DFT results

DFT (LDA) gives RhSn (P213) (+1% uniaxial strain along [110], other dimensions held) (remark: doubtful) a density of states N(E) averaged over approximately EF ± 0.2 eV of 0.238 states/eV per atom.

LDA (VWN) predicts that A15 V3Pb (Pm-3n, #223) has a density of states N(E) averaged over approximately EF ± 0.2 eV of 1.401 states/eV per atom.

DFT (PBE) gives PbSiGe2 (P3m1, #156) (on the lattice of SnSiGe2) a density of states N(E) averaged over approximately EF ± 0.2 eV of 0.138 states/eV per atom.

DFT (PBE) gives Hf3V2N5 (R-3m, #166) (remark: doubtful) a density of states N(E) averaged over approximately EF ± 0.2 eV of 0.510 states/eV per atom, a degree of spin polarisation around EF of 21.41 % and a maximum spin magnetic moment on a single atom of 0.678 μB.

DFT (PBEsol) gives CuZnSi2O6 (R3) a density of states N(E) averaged over approximately EF ± 0.2 eV of 0.341 states/eV per atom, a degree of spin polarisation around EF of -99.88 % and a maximum spin magnetic moment on a single atom of 0.619 μB.

DFT (r2SCAN) predicts that Be (beryllium) (Im-3m, #229) (remark: doubtful) has a density of states N(E) averaged over approximately EF ± 0.2 eV of 0.119 states/eV per atom.

LAK predicts that Sr2TiRuO6 (I4/m, #87) (-1.6% biaxial strain in the (001) plane) has a density of states N(E) averaged over approximately EF ± 0.2 eV of 0.218 states/eV per atom, a degree of spin polarisation around EF of -100 % and a maximum spin magnetic moment on a single atom of 1.482 μB.

DFT (PBEsol) gives Ga3Zn (Pm-3m) a density of states N(E) averaged over approximately EF ± 0.2 eV of 0.317 states/eV per atom and a ⟨vF⟩ of 15.45 10⁵ m/s.